Computed values

compound & symmetry & system & theory & remark & result \\
\hline
Pd2Ni2Zn3 & R-3m & (001) surface, 12.0 Å film & DFT (PBEsol) & - & density of states N(E) averaged over approximately E$_F$ ± 0.2 eV 0.559 states/eV per atom \\
AuPdSb$_2$ & - & (10$\bar{1}$0) slab, thickness of about 15 Å, with substitution of the outermost Sb by As & HSE06 hybrid DFT & - & density of states N(E) averaged over approximately E$_F$ ± 0.2 eV 0.373 states/eV per atom \\
Sc4SiPS2 & I-4m2 & - & HISS & - & density of states N(E) averaged over approximately E$_F$ ± 0.2 eV 0.186 states/eV per atom \\
tetragonal Ba$_4$SrZn$_5$(110) & P4/mmm, no. 123 & 8.4 Å thick film & r2SCAN meta-GGA & - & density of states N(E) averaged over approximately E$_F$ ± 0.2 eV 0.908 states/eV per atom \\
tetragonal Al$_3$CuPd$_4$(110) & P4/mmm, no. 123 & 4.3 Å thick film & r2SCAN meta-GGA & - & density of states N(E) averaged over approximately E$_F$ ± 0.2 eV 0.411 states/eV per atom \\
orthorhombic Au$_3$Sc(001) & Pmmn, no. 59 & 14.9 Å thick film & DFT-LDA & - & density of states N(E) averaged over approximately E$_F$ ± 0.2 eV 0.474 states/eV per atom \\
AuInMg & - & (110) slab, thickness of about 9 Å, with substitution of the outermost Au by Ag & r2SCAN meta-GGA & - & density of states N(E) averaged over approximately E$_F$ ± 0.2 eV 0.377 states/eV per atom \\
monoclinic Mo$_5$Nb(010) & C2/m, no. 12 & 8.9 Å thick film & BEEF-vdW & doubtful & density of states N(E) averaged over approximately E$_F$ ± 0.2 eV 0.812 states/eV per atom \\
CoPd & - & (0001) slab, t$_{film}$ ≈ 8 Å, surface ∥ parent {111}_cubic & DFT-LDA & - & density of states N(E) averaged over approximately E$_F$ ± 0.2 eV 1.131 states/eV per atom; spin polarization near the Fermi level -58.33 %; maximum local spin moment 1.777 Bohr magnetons \\
monoclinic Ca$_2$N$_2$S & C2/c, no. 15 & - & DFT-LDA & - & density of states N(E) averaged over approximately E$_F$ ± 0.2 eV 0.506 states/eV per atom \\
orthorhombic CuGe$_2$Mg$_2$Ni(010) & Ibam, no. 72 & 18.5 Å thick film & OFR2 & - & density of states N(E) averaged over approximately E$_F$ ± 0.2 eV 0.504 states/eV per atom \\
rhombohedral AlCu$_4$Ni$_2$(11$\bar{2}$0) & R3m, no. 160 & 6.4 Å thick film & DFT-LDA & doubtful & density of states N(E) averaged over approximately E$_F$ ± 0.2 eV 0.797 states/eV per atom; maximum local spin moment 0.414 Bohr magnetons \\
hexagonal AlGaN$_2$Ti$_4$ & P$\bar{6}$m2, no. 187 & - & DFT (PBEsol) & - & density of states N(E) averaged over approximately E$_F$ ± 0.2 eV 0.432 states/eV per atom; Voigt–Reuss–Hill shear modulus 122.4 GPa; Hill-averaged Young's modulus 295.9 GPa; second-order elastic constant C$_{11}$ 326.9 GPa; second-order elastic constant C$_{12}$ 81.44 GPa; second-order elastic constant C$_{13}$ 100.2 GPa \\
tetragonal AlCuNb(100) & I4mm, no. 107 & 4.3 Å thick film & DFT (PBEsol) & - & density of states N(E) averaged over approximately E$_F$ ± 0.2 eV 0.556 states/eV per atom \\
monoclinic PtSeTe(010) & C2/m, no. 12 & 6.0 Å thick film & mBEEF & - & density of states N(E) averaged over approximately E$_F$ ± 0.2 eV 0.564 states/eV per atom \\
IrCo2 & P-6m2 & - & r2SCAN meta-GGA & not the ground state & density of states N(E) averaged over approximately E$_F$ ± 0.2 eV 0.807 states/eV per atom; spin polarization near the Fermi level -44.55 %; maximum local spin moment 2.090 Bohr magnetons \\
orthorhombic Hf$_4$PdRh & Cmmm, no. 65 & - & DFT (PBEsol) & - & density of states N(E) averaged over approximately E$_F$ ± 0.2 eV 0.624 states/eV per atom; Voigt–Reuss–Hill shear modulus 65.85 GPa; Hill-averaged Young's modulus 173.0 GPa; polycrystalline Poisson's ratio ν (Hill average) 0.314; aggregate compressional wave velocity V$_P$ 4.189 km/s; polycrystalline shear wave velocity 2.183 km/s \\
tetragonal AgAl$_2$Ti(110) & P4mm, no. 99 & 4.2 Å thick film & DFT (PBEsol) & - & density of states N(E) averaged over approximately E$_F$ ± 0.2 eV 1.098 states/eV per atom \\
monoclinic Ga$_2$Ni$_5$Pt$_2$(001) & C2/m, no. 12 & 11.0 Å thick film & OFR2 & - & density of states N(E) averaged over approximately E$_F$ ± 0.2 eV 1.415 states/eV per atom \\
monoclinic Fe$_2$Si$_4$Zr$_3$ & C2/m, no. 12 & - & OFR2 & - & density of states N(E) averaged over approximately E$_F$ ± 0.2 eV 0.504 states/eV per atom \\
Heusler GaNi$_2$Sc(110) & - & 6.3 Å thick film & r2SCAN+rVV10 & - & density of states N(E) averaged over approximately E$_F$ ± 0.2 eV 0.646 states/eV per atom \\
tetragonal PtRu$_2$Ti$_3$(101) & P4/mmm, no. 123 & 8.8 Å thick film & HSE06 hybrid DFT & - & density of states N(E) averaged over approximately E$_F$ ± 0.2 eV 0.417 states/eV per atom \\
tetragonal MnN$_2$Ni(110) & I$\bar{4}$2d, no. 122 & 7.5 Å thick film & r2SCAN+rVV10 & - & density of states N(E) averaged over approximately E$_F$ ± 0.2 eV 0.610 states/eV per atom \\
trigonal Co$_2$PtTe$_6$(11$\bar{2}$0) & P$\bar{3}$1m, no. 162 & 13.4 Å thick film & r2SCAN meta-GGA & - & density of states N(E) averaged over approximately E$_F$ ± 0.2 eV 0.640 states/eV per atom \\